Calculated properties

When CsErS2 (space group R-3m) (+2.4% biaxial strain in the (0001) plane, other dimensions held) is calculated with DFT (PBEsol) (remark: without LO-TO splitting), the highest Γ-point phonon frequency is 245 cm^-1.
We ran PET-OMat-S (machine-learned potential) on cubic HfSi7 (space group No. 225) (remark: without LO-TO splitting) and found that its highest Γ-point phonon frequency is 312 cm^-1.
We ran WC on cubic Pd3Zn (space group No. 221) (-0.75% biaxial strain in the (001) plane) (remark: without LO-TO splitting) and found that its highest Γ-point phonon frequency is 231 cm^-1.
We ran rVV10 on CaAl2S4 (space group R-3m) (+1.5% shear strain between [1-100] and [0001]) (remark: without LO-TO splitting) and found that its highest Γ-point phonon frequency is 567 cm^-1.
When BaCaW2O8 (space group I-4m2) is calculated with HSE06 hybrid DFT (remark: without LO-TO splitting), the highest Γ-point phonon frequency is 1002 cm^-1.
We ran r2SCAN meta-GGA on trigonal GaPbIO6 (space group No. 149) (+1% biaxial strain in the (0001) plane, other dimensions held) (remark: without LO-TO splitting) and found that its highest Γ-point phonon frequency is 684 cm^-1.
When tetragonal Ni5SbTe2 (space group No. 139) (at 8 GPa) is calculated with rVV10 (remark: without LO-TO splitting), the highest Γ-point phonon frequency is 268 cm^-1.
We ran rVV10 on hexagonal LaHBrI (space group No. 186) (remark: without LO-TO splitting) and found that its highest Γ-point phonon frequency is 930 cm^-1.
When tetragonal BaAgP (space group No. 109) is calculated with DFT (PBEsol) (remark: without LO-TO splitting), the highest Γ-point phonon frequency is 279 cm^-1.
When tetragonal NaAg4Cl5 (space group No. 139) (+0.75% uniaxial strain along [001]) is calculated with GFN1-xTB (tight binding) (remark: without LO-TO splitting), the highest Γ-point phonon frequency is 226 cm^-1.
When trigonal Ge7C9 (space group No. 156) is calculated with DFT (PBEsol) (remark: without LO-TO splitting), the highest Γ-point phonon frequency is 958 cm^-1.
We ran DFT (PBEsol) on monoclinic ordered Sn0.375Si0.125Ge0.5 (space group No. 8) (at 1.5 GPa) (remark: without LO-TO splitting) and found that its highest Γ-point phonon frequency is 341 cm^-1.
When cubic YZrZn4 (space group No. 216) is calculated with PET-MAD-S 1.6 (machine-learned potential) (remark: without LO-TO splitting), the highest Γ-point phonon frequency is 237 cm^-1.
When orthorhombic MgAg2SiSe4 (space group No. 31) is calculated with DFT (PBEsol) (remark: without LO-TO splitting), the highest Γ-point phonon frequency is 422 cm^-1.
When tetragonal ordered Mg0.4Cd0.4Zn0.2S (space group No. 119) is calculated with PET-MAD-S 1.6 (machine-learned potential) (remark: without LO-TO splitting), the highest Γ-point phonon frequency is 396 cm^-1.
We ran DFT (PBEsol) on orthorhombic InB4N5 (space group No. 44) (at 4.5 GPa) (remark: without LO-TO splitting) and found that its highest Γ-point phonon frequency is 1129 cm^-1.
We ran r2SCAN meta-GGA on monoclinic ordered Mg0.25Cd0.25Zn0.5Se0.5S0.5 (space group No. 5) (-2.25% biaxial strain in the (001) plane, other dimensions held) (remark: without LO-TO splitting) and found that its highest Γ-point phonon frequency is 386 cm^-1.
When orthorhombic ordered Ba0.5Ca0.5Ga2O4 (space group No. 44) (at 5 GPa) is calculated with r2SCAN meta-GGA (remark: without LO-TO splitting), the highest Γ-point phonon frequency is 802 cm^-1.
We ran PET-OMAD-S (machine-learned potential) on trigonal ordered In0.5Ga0.5Bi (space group No. 156) (remark: without LO-TO splitting) and found that its highest Γ-point phonon frequency is 165 cm^-1.
We ran HSE06 hybrid DFT on tetragonal SrGaAlTe4 (space group No. 125) (remark: without LO-TO splitting) and found that its highest Γ-point phonon frequency is 344 cm^-1.
When NaLi2Ta3O6 (space group Cm) is calculated with PET-OMAD-S (machine-learned potential) (remark: without LO-TO splitting), the highest Γ-point phonon frequency is 629 cm^-1.
When In4SeS3 (space group Cm) (-1% biaxial strain in the (100) plane) is calculated with r²SCAN+D3(BJ) (remark: without LO-TO splitting), the highest Γ-point phonon frequency is 316 cm^-1.
We ran CHGNet 0.3.0 (machine-learned potential) on Sr2FeAgO6 (space group R-3) (remark: without LO-TO splitting) and found that its highest Γ-point phonon frequency is 626 cm^-1.
We ran DFT (PBEsol) on OsSi2 (space group P4/mmm) (remark: without LO-TO splitting) and found that its highest Γ-point phonon frequency is 577 cm^-1.